DFT results

With PET-OMat-S (machine-learned potential), we obtain for AuAg2Sb3 in No. 38 a lowest zone-center optical phonon frequency (negative if imaginary) of -29.33 cm-1.
Calculations on NbMnC in No. 30 with SevenNet-0 (machine-learned potential) yield a lowest zone-center optical phonon frequency (negative if imaginary) of -45.75 cm-1.